DFT results

Crystal  Symmetry  System  Functional  Remark  Result
ZrCuGa  P6₃/mmc, hexagonal  -  TASK  not checked against measurements; the lattice has imaginary phonons at 295 K in one or more functionals  Fermi surface area (both spin channels included) 28.3 Å⁻²; average Fermi velocity 4.79 ×10⁵ m/s; g(EF), electronic density of states per atom at the Fermi level 0.712 states/(eV atom)
amorphous Ta₂O₅ film surface with an areal OH density of 4.7/nm²  -  reaction Hf(OiPr)4 → Hf(OiPr)3* + OiPr* (Hf(OiPr)4 = tetraisopropoxohafnium), 1.27 nm² slab cell, gas phase at 10 Pa  transition-state theory on HSE06-D3(BJ)//r2SCAN+rVV10  r2SCAN+rVV10 missed its lab check on sticking probabilities; crowded by its periodic images; one patch of a glass that a learned potential made; the adsorbed molecule has a nearly broken bond; the saddle may be that of another motion; the slab has a lower form; with estimated vibrations  lg(k/s⁻¹) for the reaction starting from the adsorbed state, 250 °C 7.5
low quartz (SiO₂)  -  substitutional nitrogen impurity at the oxygen site, global-minimum configuration found for each charge state  HSE06  the supercell may bias an open shell's anisotropy; not checked against measurements  lowest principal value of the force dipole tensor at defect charge q = +1, Fermi level at the top of the valence band (positive when it dilates the crystal) -0.8 eV; middle eigenvalue of the elastic dipole tensor, charge state +1, EF at the valence band maximum (positive for lattice expansion) 1.2 eV; largest elastic dipole eigenvalue at charge +1, Fermi energy at the valence-band maximum (positive if the lattice expands) 1.8 eV
interstitial molecular O₂ in amorphous indium gallium oxide (In:Ga = 1:1)  -  charge 0, as a triplet O2 molecule, with O bonded to no metal, and O bonded to In at 2.44 Å  r2SCAN  a learned potential made the glass  distance between the two bonded oxygen atoms 1.224 Å; harmonic frequency of the defect's highest localized mode with the host clamped 1445 1/cm; mean QTAIM charge of those O atoms -0.09 e
P-doped amorphous SiO2 (PSG) with eight Si atoms for every P atom (simulation cell Si₃₂P₄O₇₄)  -  reaction P=O + H2O → P(OH)-OH of one molecule with one P=O bond, at one 1.45 Å bond picked for a low transition state, with the attacked P bonded to 4 O, and the double bond's O to 1 P, at the transition state  r2SCAN+rVV10  the glass is a bond-switching model  imag. freq. (rest of host fixed) 1110 1/cm; distance from the attacked P to the double bond's O 1.54 Å; interatomic distance from the attacked P center to the O of the reacting molecule 2.01 Å; separation between the incoming molecule's O and the transferred H 1.25 Å; distance from the double bond's O to the transferred H 1.20 Å
H/Al(111) with 10.9 H atoms nm⁻² adsorbed on the originally clean surface  -  removal of one surface atom as AlH(g), in-plane supercell area: 0.83 nm2  r2SCAN+rVV10  not checked against measurements; a rebuilt layer, which a real surface needn't reach; an upper bound  removal energy at the easiest site found, with any ligands taken from the surface 3.62 eV
Se-doped puckered SnSe monolayer, Se on the Sn sublattice, free-standing  -  -  dielectric-dependent range-separated hybrid r2SCAN  the same atoms are lower as another defect; such values missed their lab check  ε(2+/0) − Ev 0.21 eV; Ec − ε(2+/0) 1.98 eV; ε(+2/0) − E_vac -4.87 eV
am-HfO₂ with a surface OH concentration of 6.7 per nm²  -  surface O atom (bonded to H and Hf, and to Al of the adsorbate; donating an H bond to O; 0.1 Å below the adsorbate-free surface's top heavy atom) beside intact adsorbed AlMe3, adsorbed at an areal density of 0.84/nm²  PBEsol ΔSCF on r2SCAN+rVV10 geometries  its lab check passed, but had no case like this; one small patch, and a learned potential made the glass; a bond of the surface opens  EB(O 1s) (adsorbate-free surface E_vac = 0, calibrated to one experimental line) 535.88 eV; ΔBE(O 1s) vs. the substrate peak 1.36 eV
Mo at the Σ7 (213̄0)[0001] symmetric tilt grain boundary in hcp Ru  -  occupying Ru lattice sites, 3.28 solutes per nm²  r2SCAN + Landauer transport  this method missed its lab check on pure metals' clean boundaries; may not be converged  impurity-induced excess boundary resistance (resistance × area) 0.104 fΩ m²; resistance-area product 0.680 fΩ m²; R̄ 49.9 %; Landauer conductance per unit cross-sectional area 0.7340 ×10¹⁵ S/m²
Bi  R3̄m, rhombohedral  mode I cleavage on (0001), A7 structure, cleaved between atomic layers separated by 2.53 Å  r2SCAN  -  rigid-body separation energy E_sep at a crack opening of 0.15 Å 0.007 J m⁻²; rigid-body separation energy E_sep at a crack opening of 0.3 Å 0.024 J m⁻²; rigid-body separation energy E_sep at a crack opening of 0.45 Å 0.047 J m⁻²; rigid-body separation energy E_sep at a crack opening of 0.6 Å 0.072 J m⁻²; rigid-body separation energy E_sep at a crack opening of 0.69 Å 0.088 J m⁻²; rigid-body separation energy E_sep at a crack opening of 0.8 Å 0.108 J m⁻²
gaseous Hf(MeCp)(NEt2)3  -  -  PBE0-D3(BJ)  -  permanent electric dipole moment 0.61 D; E_HOMO -5.46 eV; calculated HOMO–LUMO gap 5.23 eV; ZPE 1386.5 kJ mol⁻¹; absolute entropy at 298 K (standard state) 770 J/(mol K); harmonic frequency of the strongest IR band 3118 1/cm
aqueous [Co(NH3)3(H2O)3]³⁺  -  octahedral, singlet  ωB97M-V/SMD//B3LYP-D4 with 12 explicit outer waters  a species may have a lower form  total outer-water charge (IAO) 0.64 e
fluorinated wurtzite ZnO(10-10), with 11.9 F per nm²  -  reaction ZnBr2* → Zn vacancy + ZnBr2(g) at a top Zn atom (originally bonded to 4 F and 1 O), 1.34 nm² cell  RPBE//r2SCAN+rVV10  not checked against measurements; a state may be metastable; the surface is metastable, as it has a lower form  E_des of the etch product 0.71 eV
WCl₆ adsorbed on silicon (100)-(2×1) terminated with one Cl per dimer atom  -  non-dissociative adsorption, θ = 0.85 nm⁻²  r2SCAN+rVV10  not checked against measurements  adsorption energy (negative if bound) -0.36 eV
Ga-doped wurtzite Al₀.₆₇Sc₀.₃₃N with Ga on 8.33% of cation sites  -  film orientation (0001), 0% biaxial strain, single quasi-random Al₂₈Sc₁₆Ga₄N₄₈ supercell, mono-domain  PBEsol  not checked against measurements  C11 293 GPa; C12 148 GPa; C13 131 GPa; C33 189 GPa; C44 93 GPa
amorphous Al₂O₃ film surface with an areal OH density of 7.2/nm²  -  bis(dimethylamino)dimethylsilane adsorbed, 1.11 nm² slab cell, gas phase at 10 Pa  transition-state theory on optB88-vdW//r2SCAN+rVV10  not checked against measurements; one patch of a glass that a learned potential made; the slab has a lower form  log10 θ_mol,eq (fractional, non-reactive) at 250 °C -3.1
isolated slab with 5 metal-atom layers built from bulk P21/c ZrO₂ in the (111) orientation  -  O → NH substitution, 4 per 49 Å² on each side  one-shot HSE06 on r2SCAN+rVV10 orbitals and geometries  not checked against measurements; sensitive to the arrangement of H  change in ionization potential relative to the bare film (from the bulk VBM, averaged over both surfaces) -1.60 eV
gas-phase oxidative addition Pt(acac)2 + Si2H6 → Pt(SiH3)2(acac)2  -  acac: acetylacetonate  transition-state theory with Eckart tunneling on r2SCAN-D4//ωB97X-D3(BJ)  the same calculation in ωB97M-V missed its lab check on rates; may be far slower at low pressure  common logarithm of the high-pressure limiting rate coefficient in cm³ molecule⁻¹ s⁻¹ at 100 °C -27.3; common logarithm of the high-pressure limiting rate coefficient in cm³ molecule⁻¹ s⁻¹ at 200 °C -24.5; common logarithm of the high-pressure limiting rate coefficient in cm³ molecule⁻¹ s⁻¹ at 300 °C -22.7; common logarithm of the high-pressure limiting rate coefficient in cm³ molecule⁻¹ s⁻¹ at 400 °C -21.4
Pd  Fm3̄m, cubic  H at a vacancy trap site, H adjacent to 3 Pd  PBEsol on rescaled r2SCAN geometries  run without spin, though r2SCAN would give the crystal moments  Eb of interstitial H to the vacancy (no ZPE, Eb > 0 for attraction) 0.15 eV; H–vacancy binding energy (relative to interstitial H, positive for attraction, with r2SCAN ZPE correction) 0.03 eV
polar o-Hf₀.₅Zr₀.₅O₂ with 18.8% of the cations replaced by Ti  -  stress-free boundary conditions, one quasirandom Hf₁₃Zr₁₃Ti₆O₆₄ simulation cell, whole-cell polarization switching that swaps polar and spacer layers  r2SCAN  the same calculation in r2SCAN+rVV10 missed its lab check; real films switch at far lower fields  Ec,int from the path's maximum slope, forward direction 7.5 MV/cm; Ec (intrinsic, max. path slope, backward) 9.2 MV/cm
V_O with added F near the a-HfO₂/a-In₃GaZn₂O₈ interface  -  z = 2.0 Å into amorphous HfO₂, with z = 0 at interface 1  HSE06  one site in one model; shallow levels aren't counted  stable defect charge from VBM to CBM of amorphous In₃GaZn₂O₈ 1 e
RhSi  Pnma, orthorhombic  H bound to the Rh vacancy  r2SCAN  not checked against measurements  log10 of the vacancy concentration per host atom required to trap 50% of the H at 100 °C -7.0; log10 of the vacancy concentration per host atom required to trap 50% of the H at 400 °C -3.9; log10 of the vacancy concentration per host atom required to trap 50% of the H at 800 °C -2.4
beta-Si₃N₄  -  substitutional scandium impurity at the silicon site, defect charge -1, conc. 1E20 cm-3, w/o free-carrier scattering, directional avg.  PBEsol (partly with r2SCAN force constants) + T-matrix and Boltzmann transport  the same calculation in r2SCAN missed its lab check on dopants that give free carriers; the defect's scattering is probably a little low; this method makes the pure crystal's conductivity far too high  lattice thermal conductivity κL at room temperature for a boundary mean free path of 20 nm 15.9 W/(m·K); lattice thermal conductivity κL at room temperature for a boundary mean free path of 100 nm 28.2 W/(m·K); lattice thermal conductivity κL at room temperature for a boundary mean free path of 1000 nm 45.0 W/(m·K)
sinoite (Si₂N₂O)  -  hydrogen–nitrogen complex (Hᵢ–N_O), charge -1, spin 1/2, about Cs symmetry, nucleus: H with 1 N at 1.03 Å, part of the defect, 2.42 Å from the atom with the most spin  r2SCAN on HSE06 geometries  this charge is never the stable one  A_iso(¹H) 166 MHz; ¹H anisotropic hyperfine constant b (A∥ = a + 2b) 1.11 MHz; net spin within the atom's Voronoi cell 0.093 electrons